Calculated properties

Within r²SCAN+rVV10, an isolated slab with 5 metal-atom layers built from bulk P21/c ZrO₂ in the (111) orientation (with 2 × (O replaced by 2 F) on each face per 49 Å² cell) (remark: not checked against measurements) is found to have a mean cation Bader charge in cation layer 1 (counted from the surface, mean of both faces) of 2.70 e, a mean cation Bader charge in cation layer 2 (counted from the surface, mean of both faces) of 2.67 e and a mean cation Bader charge in cation layer 3 (counted from the surface, mean of both faces) of 2.67 e.

The reaction P2(g) → P2* (adsorption of a growth species) on clean Si(001)-2×1 (2.36 nm² cell) was studied in HSE06-D3(BJ)//r²SCAN+rVV10 (remark: not checked against measurements), where its adsorption energy (negative if bound) equals -3.89 eV.

Within HSE06 hybrid DFT, a defect pair of a H interstitial defect and Si-site Al in alpha-quartz SiO₂ (charge -1, spin 1/2, about C1 symmetry, nucleus: Si with 4 O at 1.57 to 1.63 Å, 3.52 Å from the atom with the most spin) (remark: this charge is never the stable one) is found to have a net spin on the atom (in its Voronoi cell) of 0.003 electrons, a net s spin on the atom (in its PAW sphere) of 0.001 electrons, a net p spin on the atom (in its PAW sphere) of 0.001 electrons and a net d spin on the atom (in its PAW sphere) of 0.001 electrons.

Within r2SCAN meta-GGA, HfO₂, polar orthorhombic phase (Pca21) (clamped to the polar phase's (101) plane at -2% biaxial strain, in its own lowest orientation) (remark: not checked against measurements) is found to have a shortest edge of the pseudocubic cell of 4.929 Å, a middle edge of the pseudocubic cell of 5.054 Å and a longest edge of the pseudocubic cell of 5.244 Å.